Computed values

r²SCAN gives Zn2ZrF8 (space group C2/m) an electron density of states mass of 0.91 m_e, an effective density of conduction states at 300 K of 2.2e+19 per cm³, a distance to the next conduction band of 0.72 eV, a hole mass of 3.9 m_e, a hole density of states mass of 14 m_e and an effective density of valence states at 300 K of 1.2e+21 per cm³. r2SCAN+rVV10 predicts that GaTeSe2 (space group P1) has an electron density of states mass of 1.6 m_e, an effective density of conduction states at 300 K of 5e+19 per cm³, a distance to the next conduction band of 0.28 eV, a hole mass of 1.2 m_e, a hole density of states mass of 2.5 m_e and an effective density of valence states at 300 K of 9.7e+19 per cm³.